Compound; Symmetry; Case; Method; Remark; Result
monoclinic hafnium(IV) oxide; P2₁/c, no. 14; substitutional lanthanum on the hafnium site (LaHf), charge 0, spin 1/2, about C1 symmetry, nucleus: O with 2 Hf at 2.04 to 2.10 Å, 1 O at 2.10 Å and 1 La at 2.36 Å, with the most spin; DFT-HSE06; -; "smallest-magnitude principal value of the ¹⁷O hyperfine tensor 24.2 MHz; intermediate-magnitude principal value of the ¹⁷O hyperfine tensor 25.7 MHz; ¹⁷O HFC principal value Aii (greatest in magnitude) -218 MHz; core contribution to the ¹⁷O Fermi contact term 69.6 MHz"
low-density a-InGaZnO₄ (ρ = 4.75 g/cm³); -; "O atom (bonded to 2 In and 1 Ga; 2.79 Å from the defect) at interstitial H (charge -1; as H on metal; nearest metals Ga at 1.5 Å, In at 3.0 Å, Ga at 3.2 Å, Ga at 3.4 Å and Ga at 3.5 Å)"; HSE06 on r²SCAN geometries; "such values missed their lab check; a learned potential made the glass; usually not the lowest form at this charge"; ¹⁷O C_Q 5.01 MHz